{"formula": "polar orthorhombic (Pca21) Hf₀.₅Zr₀.₅O₂ with Sc on 6.25% of the cation sites and compensating vacancies on 1.56% of the O sites", "case": "single-domain (001) epitaxial film at -3% in-plane biaxial strain, single Hf₁₅Zr₁₅Sc₂O₆₃ SQS, 1 ∥ long axis, 3 ∥ polarization defined relative to the fluorite phase", "xc": "r2SCAN meta-GGA", "remark": "not checked against measurements", "piezoelectric constant e31 [C/m²]": -0.41, "piezoelectric constant e32 [C/m²]": -1.69, "piezoelectric constant e15 [C/m²]": 0.05, "piezoelectric constant e24 [C/m²]": 0.88}
{"formula": "InGaZnO4", "sg": "P2/m", "case": "Nb on Ga's site, Ga and Zn ordered in rows, charge +2, atom: Zn with 4 O at 1.93 to 2.05 Å, 3.3 Å from the defect", "xc": "HSE06 ΔSCF on r2SCAN geometries", "remark": "such values missed their lab check, which had only other elements", "core-level Zn 2p binding-energy shift (relative to the perfect crystal) [eV]": 0.91}
{"formula": "MoO₂Br₂* dissociation to MoO₂Br* and Br* on the Mo/N termination of β-Mo₂N(001)", "xc": "optB88-vdW//rev-vdW-DF2", "remark": "this method puts whole depositions too far uphill", "reaction energy (each species adsorbed separately) [eV]": 0.11}
{"formula": "fcc calcium", "sg": "Fm3̄m, cubic", "case": "J ∥ [101̄] on (111), single crystal, Fuchs-Sondheimer-type diffuse surfaces with p = 0", "xc": "r2SCAN + a Boltzmann size-effect model", "remark": "not checked against measurements", "square-wire resistivity at 295 K (5 nm wide) [μΩ cm]": 30.7, "square-wire resistivity at 295 K (10 nm wide) [μΩ cm]": 18.4, "square-wire resistivity at 295 K (20 nm wide) [μΩ cm]": 12.1}
{"formula": "intermediate of the gas-phase ligand exchange Ir(acac)(CO)2 + SiH2I2 → IrI(CO)2 + SiH2IOC(CH3)(CHC(CH3)(O))", "case": "singlet, with both the old and the new bonds; acac: acetylacetonate", "xc": "ωB97X-D3(BJ)", "entropy at 298 K and 1 bar relative to the separated reactants [J/(mol K)]": -165.7, "total Hirshfeld charge on the first reactant's atoms [e]": 0.07}
{"formula": "amorphous In-Ga-Zn oxide (In:Ga:Zn = 4:2:3)", "case": "Zn atom (neighbours O at 1.99, 2.00 and 2.02 Å; H at 1.57 Å; nearest metal In at 3.06 Å; 1.57 Å from the defect) at interstitial H (charge -1; as H on metal; nearest metals Zn at 1.6 Å, In at 2.1 Å, In at 2.9 Å, In at 3.0 Å and In at 3.1 Å)", "xc": "r2SCAN meta-GGA", "remark": "such values missed their lab check; a learned potential made the glass; usually not the lowest form at this charge", "quadrupole coupling C_Q of ⁶⁷Zn [MHz]": -24.3, "field-gradient asymmetry η": 0.84}
{"formula": "initially bare cubic TaN(100), after adsorbing 2.6 Cl per nm²", "case": "0.77 nm² cell", "xc": "r2SCAN+rVV10", "remark": "the starting surface has a lower form", "mean Bader charge before the modification (surface Ta bonded to 1 Cl of the added atoms) [e]": 1.90, "mean Bader charge after the modification (surface Ta bonded to 1 Cl of the added atoms) [e]": 2.14, "mean length of the intact back bonds to N before the modification (surface Ta bonded to 1 Cl of the added atoms) [Å]": 2.189, "mean length of the intact back bonds to N after the modification (surface Ta bonded to 1 Cl of the added atoms) [Å]": 2.225}
{"formula": "hydroxylated m-ZrO₂(1̄11) at a bridging OH coverage of 4.5 nm⁻²", "case": "I atom (no bond to the surface; accepting 3 H bonds from O) of reacted SiH2I2 (split into SiH2 (on O and Zr), I (on Zr) and I (with no bond to the surface)), surface coverage 0.75 nm⁻²", "xc": "r2SCAN ΔSCF on r2SCAN+rVV10 geometries", "remark": "not checked against measurements; other products may be lower", "core-level I 3d5/2 binding-energy shift (relative to I bonded to Si in gaseous SiH2I2) [eV]": -3.89, "initial-state part of the I 3d5/2 shift (relative to I bonded to Si in gaseous SiH2I2) [eV]": -2.69, "final-state (screening) part of the I 3d5/2 shift (relative to I bonded to Si in gaseous SiH2I2) [eV]": -1.20}
{"formula": "Be-doped wurtzite ZnO with Be on 8.33% of cation sites", "case": "(0001) layer biaxially strained by +2%, one quasi-random Zn₄₄Be₄O₄₈ structure, one polar domain", "xc": "DFT (PBEsol)", "remark": "not checked against measurements", "elastic constant C11 [GPa]": 203, "elastic constant C12 [GPa]": 111, "elastic constant C13 [GPa]": 102, "elastic constant C33 [GPa]": 191, "elastic constant C44 [GPa]": 44}
{"formula": "the reaction Ru(PF3)2* → Ru(PF3)* + PF3* on Al-terminated RuAl(100)", "xc": "r2SCAN+rVV10//rev-vdW-DF2", "remark": "the same calculation in rev-vdW-DF2 missed its lab check", "activation barrier from the adsorbed reactant [eV]": 2.31}
{"formula": "F on O's site in amorphous In-Ga-Zn oxide (In:Ga:Zn = 5:1:6)", "case": "at an O site originally bonded to Zn at 1.99 Å, In at 2.05 Å, Zn at 2.12 Å, In at 2.31 Å", "xc": "HSE06 (relaxed in HSE06)", "remark": "a learned potential made the glass; not checked against measurements; one site in one model; includes a lasting rearrangement of the glass", "transition level below conduction band (+1/-1) [eV]": -1.19}
{"formula": "a free-standing (001) film of 5 cation layers cut from polar orthorhombic (Pca21) HfO2", "case": "polar axis c, bare, faces named by its polarization as cut", "xc": "r2SCAN+rVV10", "remark": "not checked against measurements; the film left that phase as it relaxed, and what it became depends on the search; the k-mesh can miss a band edge", "ionisation energy (polarization's positive face) [eV]": 7.45, "ionisation energy (polarization's negative face) [eV]": 7.48, "electron affinity (polarization's positive face) [eV]": 3.27, "electron affinity (polarization's negative face) [eV]": 3.30, "calculated band gap (counting any surface states) [eV]": 4.2}